r2SCAN with a full core hole run on amorphous InGaZnO4, O atom (of a hydroxyl; neighbours Ga at 1.87 Å (which has 5 O), In at 2.10 Å (6 O); H at 0.995 Å; 1.0 Å from the defect) at interstitial H (charge +1; as a hydroxyl; nearest metals Ga at 2.3 Å, In at 2.6 Å, Ga at 2.6 Å, Zn at 2.7 Å and Ga at 2.9 Å) (remark: such values missed their lab check; a learned potential made the glass) finished: O K-edge XANES onset shift (same atom, with defect minus without) = 2.35 eV, shift in the center of gravity of the O K-edge absorption relative to the same atom without the defect = 1.01 eV
r2SCAN meta-GGA run on Si (Fd-3m), cleavage fracture on a (111) plane decorated with As_Si substitutional defects, 1 As per 4 primitive in-plane unit cells (planar density 1.95 × 10¹⁴ cm⁻²), electrically neutral cell, fracture plane between layers initially 2.36 Å apart finished: unrelaxed E_sep (opening δ = 2.2 Å) = 2.565 J/m^2, energy per unit area to pull the two halves far apart without relaxation = 2.685 J/m^2
HSE06+D3(BJ)//r2SCAN+rVV10 run on a 2-atom Sb cluster on bare α-Al2O3(0001), unreacted with the surface (remark: the same calculation in r2SCAN+rVV10 missed its lab check; the heaped form may be barely stable, or a saddle; the flat form isn't level) finished: energy of the heaped or upright form less the flat-lying form = 1.06 eV
HSE06-D3(BJ)//r2SCAN+rVV10 run on amorphous HfO2 surface with an OH density of 6.7 nm⁻², reaction O-H* + HfCp2Cl2 → O-Hf(C5H5)2Cl* + HCl (HfCp2Cl2 = dichlorobis(cyclopentadienyl)hafnium) at a full inhibitor layer of bis(dimethylamino)dimethylsilane (bound by SiMe2(NMe2)2 + H* → SiC4H12N* + C2H7N; 1.7 per nm²), 1.19 nm² surface unit cell (remark: not checked against measurements; from a constrained structure, not a true saddle; one patch of a glass that a learned potential made) finished: transition-state energy relative to the separated reactants = 0.61 eV, activation barrier from the adsorbed state = 1.45 eV, inhibitor-induced shift in transition-state energy (inhibited minus uninhibited surface, each at its best site) = 1.41 eV